- Cl-terminated Si(001)-(2×1), reaction Si2H6(g) + Cl* → SiH3* + SiH3Cl(g) (exchange with a surface group; the two bonds swap partners) at a surface Si atom, periodic surface cell, 2.36 nm²: r2SCAN+rVV10 r(Si-Si), bond formed, in the product geometry 2.35 Å